Computed values

Calculations on a neutral Ag vacancy defect (site 1 of 2) in Ag3GaY4 (space group R-3m) (32-atom supercell) with DFT (r2SCAN) yield a mean outward shift of the defect site's first shell of neighbours of -0.022 Å and a largest shift of a host atom of 0.040 Å.
Calculations on a neutral In vacancy (site 3 of 4) in In4Al4P7As (space group Pm) (32-atom cell) with DFT (PBEsol) yield a mean outward shift of the defect site's first shell of neighbours of -0.165 Å and a largest shift of a host atom of 0.403 Å.
With hybrid DFT (HSE06), we obtain for a neutral O vacancy defect (next to 3 In and 1 Zn) in In4MgO8Zn (space group R3m) (28-atom supercell) a mean outward shift of the defect site's first shell of neighbours of 0.003 Å and a largest shift of a host atom of 0.185 Å.
Calculations on a neutral Fe-on-Ge antisite defect in Fe2Ge2Th (space group I4/mmm) (25-atom supercell) with DFT (PBEsol) yield a mean outward shift of the defect site's first shell of neighbours of -0.114 Å and a largest shift of a host atom of 0.114 Å.
Calculations on a neutral F vacancy defect (1-fold site) in F6ThTl2 (space group P-62m) (27-atom supercell) with DFT (r2SCAN) yield a mean outward shift of the defect site's first shell of neighbours of 0.283 Å and a largest shift of a host atom of 0.377 Å.
Calculations on a neutral Mg vacancy in MgHf2C (space group P63/mmc) (32-atom cell) with DFT (r2SCAN) yield a mean outward shift of the defect site's first shell of neighbours of 0.004 Å and a largest shift of a host atom of 0.059 Å.
Calculations on a neutral O vacancy defect (site 1 of 3) in Cu2F2H3KO8P2 (space group C2/m) (36-atom supercell) with DFT (r2SCAN) yield a mean outward shift of the defect site's first shell of neighbours of -1.169 Å and a largest shift of a host atom of 1.291 Å.
With DFT (r2SCAN), we obtain for a neutral Pd vacancy (next to 9 Pd and 3 Zn) in Pd5Zn (space group P-62m) (36-atom cell) a mean outward shift of the defect site's first shell of neighbours of -0.041 Å and a largest shift of a host atom of 0.122 Å.